Computed values

HSE06 predicts that C_N^{0} (site 2 of 2) in trigonal Nb8CN3 (P-3m1) (supercell of 48 atoms) has a density of states N(E) averaged over approximately EF ± 0.4 eV of 0.348 states/eV per atom.
BEEF-vdW predicts that In_Ge (site 2 of 3) in tetragonal Au3PdLa2Ge4 (P-4m2) (1 out of 16) has a density of states N(E) averaged over approximately EF ± 0.4 eV of 0.464 states/eV per atom.
LDA predicts that V_Hg^{0} in hexagonal Hg2Ca (P6/mmm) (supercell of 36 atoms) has a density of states N(E) averaged over approximately EF ± 0.4 eV of 0.528 states/eV per atom.
r2SCAN+rVV10 predicts that Al substituting for Ga in Zr5Co2Ga (I4/mcm) (1 in 4) has a density of states N(E) averaged over approximately EF ± 0.4 eV of 1.003 states/eV per atom.
r2SCAN predicts that Nb2Ru2Al (C2/m) has a density of states N(E) averaged over approximately EF ± 0.4 eV of 0.756 states/eV per atom.
PBEsol predicts that orthorhombic CoFe4Mn3 (Pmm2) (remark: doubtful) has a density of states N(E) averaged over approximately EF ± 0.4 eV of 1.194 states/eV per atom, a spin polarization P close to the Fermi level of 0.46 %, a G_VRH of 179.9 GPa, a Hill-averaged Young's modulus of 442.9 GPa, an ω_max(Γ) of the simulation cell of 318.6 1/cm and a largest local spin magnetic moment μ_spin of 0.855 μB.
r2SCAN+rVV10 predicts that Ge_S^{0} in tetragonal Ni5GeS2 (I4/mmm) (supercell of 32 atoms) has a density of states N(E) averaged over approximately EF ± 0.4 eV of 0.540 states/eV per atom.
HISS gives monoclinic Ag3Pd3CaSr2Ba3 (C2) a density of states N(E) averaged over approximately EF ± 0.4 eV of 0.424 states/eV per atom and an energy relative to the composition-weighted average of BaSrPdAg and BaCaPdAg in their Amm2 forms of 1.114 meV per atom.
rev-vdW-DF2 predicts that Pb_Al (next to 8 Al and 6 Mo) in tetragonal Al3Mo4 (I4/mmm) (1 out of 15) has a density of states N(E) averaged over approximately EF ± 0.4 eV of 0.531 states/eV per atom.
TASK predicts that Ta_La (3-fold site) in rhombohedral LaB2C (R-3m) (1 out of 6) has a density of states N(E) averaged over approximately EF ± 0.4 eV of 0.206 states/eV per atom.
HISS predicts that Nb7Mo (P4/mmm) has a density of states N(E) averaged over approximately EF ± 0.4 eV of 1.053 states/eV per atom.
PBEsol gives a neutral Zr-on-Ge antisite in ZrNbGe2Sb2 (P4mm) (24-atom cell) a density of states N(E) averaged over approximately EF ± 0.4 eV of 0.390 states/eV per atom.
r2SCAN+rVV10 gives LaRu4Cu3O12 (Im-3) a density of states N(E) averaged over approximately EF ± 0.4 eV of 0.732 states/eV per atom.
LDA gives a neutral Ga vacancy in Y3GaN (Pm-3m) (40-atom cell) a density of states N(E) averaged over approximately EF ± 0.4 eV of 0.588 states/eV per atom.
TM gives tetragonal Cu2AgAu (P4/mmm) a density of states N(E) averaged over approximately EF ± 0.4 eV of 0.281 states/eV per atom.
r2SCAN+rVV10 gives Cu_Rh (site 4 of 4) in trigonal Co7Rh4Ru3 (P3m1) (25% Cu-doped) a density of states N(E) averaged over approximately EF ± 0.4 eV of 0.967 states/eV per atom, a spin polarization P close to the Fermi level of -21.37 %, a net magnetic moment of the simulation cell (spin only) of 13.69 μB and a largest local spin magnetic moment μ_spin of 2.036 μB.